Computed values

Li4Mn3Ti5O16 (P1) by r²SCAN+U => modulus of elasticity in shear 60 GPa, Young modulus 154 GPa
GaNbI$_8$ (C2/m, No. 12), (001) face by r²SCAN+U => surface energy per unit area 0.0 J/m²
Sc$_2$Ti$_2$O$_7$ (Fd$\bar{3}$m, No. 227) by DFT-HSE06 => formation energy -3.4 eV per atom
Ba$_2$Zr$_7$O$_{16}$ (R$\bar{3}$, No. 148) by DFT-r2SCAN => highest principal lattice thermal conductivity (LTC) at 300 K from an r2SCAN phonon BTE calculation 5.94 W/m·K
K$_2$CuAs (Cmcm, No. 63) by HSEsol => formation energy -0.4 eV per atom
CaB$_2$C$_2$ (I4/mcm, No. 140) by r²SCAN+rVV10 => total magnetic moment per atom 0.0 Bohr magnetons per atom
CaCdSi$_2$P$_4$ (I$\bar{4}$, No. 82) by DFT-r2SCAN => D$_{calc}$ 3.15 g cm⁻³, energy above the lowest-energy combination of other phases 76 meV/atom, atomization energy per atom 3.73 eV per atom
Bi$_2$TiO$_5$ (Cmc2$_1$, No. 36) by Slack's formula on r²SCAN's elastic constants => lattice thermal conductivity at 300 K from the Slack model 7.3 W/m·K
Y$_2$GeP (Cmcm, No. 63), (101) face by DFT-r2SCAN => vacuum work function 3.5 eV
Mg$_2$IrAl (P6$_3$/mmc, No. 194) by DFT-r2SCAN => total magnetic moment per atom 0.0 Bohr magnetons per atom
CsBi$_5$S$_8$ (C2/m, No. 12) by DFT-HSE06 => calculated band-gap energy 1.6 eV
Ag$_3$PTe$_4$ (Pmn2$_1$, No. 31) by r²SCAN+rVV10 => D$_{calc}$ 6.05 g cm⁻³, energy above the lowest-energy combination of other phases 83 meV/atom, atomization energy per atom 2.85 eV per atom